Calculated properties

r²SCAN molecular dynamics predicts that the recoil ejection of Cl from the surface of Cl-modified Cu(110) (16.7 Cl nm⁻² added to the bare surface) (PKA: Cl with 2 Cl–Cu bonds to the surface, depth from topmost atom: 2.61 Å, E_PKA = 5.866 eV, direction: outward normal, cell: 0.72 nm², temperature: 0 K, one trajectory) has a Cl height change z(9.37 fs) − z(0) of 0.52 Å, a Cl height change z(19.5 fs) − z(0) of 1.05 Å, a Cl height change z(29.69 fs) − z(0) of 1.57 Å, a Cl height change z(40.27 fs) − z(0) of 2.08 Å, a Cl height change z(49.9 fs) − z(0) of 2.51 Å and a Cl height change z(62.9 fs) − z(0) of 3.04 Å.

r²SCAN molecular dynamics predicts that the recoil ejection of Cl from the surface of Cl-substituted a-HfO2 that started with 6.7 OH per nm², with 1.7 Cl per nm² replacing OH (PKA: Cl with 2 Cl–Hf bonds to the surface, depth from topmost atom: 2.32 Å, E_PKA = 6.859 eV, direction: outward normal, cell: 1.19 nm², temperature: 0 K, one trajectory) (remark: a learned potential made the glass) has a Cl height change z(71.74 fs) − z(0) of 3.52 Å.